1. surface-bound Ru(C₂H₅)F₄ on aluminum-terminated RuAl(100): rev-vdW-DF2 shortest Ru–Al bond length between adsorbate and surface 2.73 Å, shortest F–Al bond length between adsorbate and surface 1.78 Å, Ru-C bond length of the adsorbed species 2.07 Å, intra-adsorbate C–C bond length 1.51 Å, Ru-F bond length of the adsorbed species 2.14 Å